First-principles data

Formula & Symmetry & System & Functional & ⁶⁹Ga nuclear quadrupole coupling eQV_zz/h [MHz] & Quadrupole asymmetry parameter & Site spin magnetisation (Voronoi-cell integration) [electrons] & PAW-sphere s spin population of the atom [electrons] & Spin-up minus spin-down p occupation in the atom's PAW sphere [electrons] & d-projected spin magnetization within the atom's PAW sphere [electrons] \\
\hline
wurtzite gallium nitride & P63mc & Ta replacing Ga (TaGa), charge +1, spin 1/2, about Cs symmetry, nucleus: Ga with 4 N at 1.93 to 1.97 Å, 3.28 Å from the atom with the most spin, mean of 2 alike & HSE06 & 12.5 & 0.49 & 0.008 & 0.003 & 0.003 & 0.001 \\